DFT results

Formula & Space group & Functional & Shear modulus [GPa] & Young's modulus [GPa] \\
\hline
antiperovskite Mn3NiN & Pm-3m & r²SCAN & 85 & 212 \\
monoclinic Mg$_2$S$_3$Zn & #9 & r²SCAN & 25 & 66 \\
Nb2S3 & P-31m & PBEsol & 43 & 106 \\
ReSb$_{5}$O$_{12}$(SO$_{4}$)$_{4}$ & P1 & r2SCAN+rVV10 & 45 & 105 \\
312 MAX phase C$_2$SnZr$_3$ & - & r²SCAN & 108 & 263 \\
trigonal CoFe$_3$Mn$_3$RuZr$_4$ & #156 & r²SCAN & 71 & 173 \\
monoclinic Hf$_3$Lu$_6$N$_{10}$ & #12 & r²SCAN & 142 & 342 \\
cubic ordered InAs$_{0.125}$P$_{0.875}$ & #216 & r2SCAN+rVV10 & 33 & 86 \\